bare NiAl(110), surface Al atom (bonded to 6 Ni and 4 Al, and to O of the adsorbate; 0.1 Å above the adsorbate-free surface's top heavy atom; one of 2 alike) beside intact adsorbed W(CO)6, coverage 1.08 per nm²; r2SCAN+rVV10 (remark: at best metastable, as a reacted form is lower); Al-Ni bond length (min): 2.41 Å; d_max(Al–Ni): 2.61 Å; Al-Al bond length (min): 2.80 Å; longest Al-Al bond distance: 3.02 Å; interatomic distance of the Al-O bond (substrate to adsorbate): 1.96 Å